DFT results

| Crystal | Symmetry | System | Functional | Remark | Surface energy [J/m²] |
|---|---|---|---|---|---|
| TaTiSi2(100) slab | Cmmm, #65 | 10.7 Å slab | GGA-PBEsol | doubtful: it includes the strain energy of another functional's geometry | 2.26 |
| In3PAs2 | Imm2 | (100) surface, 6.4 Å film | GGA-PBEsol | - | 0.63 |
| Pb5S4Te(100) slab | C2/m, #12 | 12.4 Å slab | LDA | doubtful: it includes the strain energy of another functional's geometry | 0.48 |
| Co2PdNi(11-20) slab | R-3m, #166 | 3.8 Å slab | EAM (force field) | - | 2.01 |
| ScInN2(11-20) slab | P3m1, #156 | 5.3 Å slab | GGA-PBEsol | doubtful: it includes the strain energy of another functional's geometry | 1.58 |
| Ti6GaAl5(001) slab | C2/m, #12 | 17.8 Å slab | PW91 | doubtful: it includes the strain energy of another functional's geometry | 1.69 |
| Ga3Al2AsSb4 | Imm2 | (100) surface, 8.6 Å film | LDA | doubtful: it includes the strain energy of another functional's geometry | 0.67 |
| In2GaAl2As5(11-20) slab | R3m, #160 | 6.2 Å slab | PET-MAD-S 1.6 (machine-learned potential) | - | 0.71 |